At the HISS level, P replacing C (site 1 of 6) in Hf2Mo2C3Si in P3m1, #156 (16.7% P) shows a density of states within about 0.4 eV of the Fermi level of 0.329 states/eV per atom. According to PET-OMat-S+D3(BJ) (machine-learned potential), YHBrI in P63mc has a shear modulus (Hill average) of 19.24 GPa, a Young's modulus (Hill average) of 47.86 GPa, an elastic constant C11 of 97.28 GPa, an elastic constant C12 of 22.95 GPa, an elastic constant C13 of 6.60 GPa and an elastic constant C33 of 41.94 GPa. At the Stillinger-Weber (force field) level, Cd3HgSeS3 in Amm2, #38 shows a transverse speed of sound in a polycrystal of 2.440 km/s and an elastic Debye temperature of 273.9 K. According to DFT-r2SCAN, a (11-20)-oriented Ca4N2BrI surface in R-3m, #166 (7.4 Å film) has an electron affinity of 1.70 eV. According to DFT-r2SCAN, a neutral vacancy on the Ba sublattice (23-fold site) in Ba3MnGe2O8 in P-3m1, #164 (28-atom cell) has a net spin moment of the cell of 8 μB and a largest spin moment on one atom of 4.067 μB. At the DFT-HSE06 level, the (101) facet of MgZr5Zn4 intermetallic in P4/mmm, #123 (6.5 Å film) (remark: doubtful: it includes the strain energy of another functional's geometry) shows a surface energy of 1.78 J/m². According to DFT-r2SCAN, LiRhZn intermetallic in Pm, #6 has a density of states within about 0.4 eV of the Fermi level of 0.541 states/eV per atom. According to MS2, Ir replacing Ge in orthorhombic MgGeN2 (1 in 8) has a net spin moment of the cell of 1 μB and a largest spin moment on one atom of 0.421 μB.